formula; space group; method; result
Nb2VB6; P6/mmm; r²SCAN; "V quadrupolar coupling constant C_Q (absolute value) 1.71 MHz; maximum vanadium nuclear quadrupole resonance (NQR) frequency 0.365 MHz; EFG V_zz (B) -0.28 ×10²¹ V/m²; quadrupole asymmetry parameter for boron 0.49; B quadrupolar coupling constant C_Q (absolute value) 0.270 MHz; maximum boron nuclear quadrupole resonance (NQR) frequency 0.140 MHz"
ordered AgTe0.5Se0.5; Cm; r2SCAN+rVV10; "ε″ (interband, 3 eV) 12; ε″ (interband, 5 eV) 7.7"
Ag1 Pd7 Se2; I4/mmm; r²SCAN; "R at λ = 450 nm 56 %; R at λ = 550 nm 59 %; R at λ = 633 nm 58 %; R at λ = 650 nm 57 %"
TiV2Ir5; Pbam; r²SCAN; "mean net atomic charge of Ti from Bader analysis 1.55 e; mean net atomic charge of V from Bader analysis 1.30 e; mean net atomic charge of Ir from Bader analysis -0.83 e"
Be8 K6 O11; P-1; r²SCAN; "hole effective mass along a direction 11° from [1−11] 7.5 m₀; hole effective mass along a direction 11° from [111] 16 m₀"
V2W3Cr; Cmmm; r²SCAN; "N(E_F) with SOC 0.45 per eV per atom; E_coh (SOC) 5.93 eV per atom"
Ba3 Ce2 O9 Pu1; P-3m1; r²SCAN; calculated band gap 0.55 eV
Ag8 Al1 In2; C2/m; r²SCAN; "L* 87; a* value 1; CIELAB b* 9; C* 9"
Al3 Ni2 Y1; Cmcm; r²SCAN; "Y 4d contribution to N(E_F) in states per eV per Y atom 0.78; Ni 3d contribution to N(E_F) in states per eV per Ni atom 0.43; Al 3p contribution to N(E_F) in states per eV per Al atom 0.23"
Bi5 La4 Sr1; Immm; r2SCAN+rVV10; "L* 63; a* value 3; CIELAB b* -6; C* 7"
Hf1 Na6 O5; I4mm; r²SCAN; "nearest-neighbour Hf–O distance 1.97 Å; nearest-neighbour Na–O distance 2.23 Å"
Zr8NbBi2; C2/m; r²SCAN; "real part of the relative permittivity at 633 nm -1.1; imaginary part of the dielectric constant at a wavelength of 633 nm 25"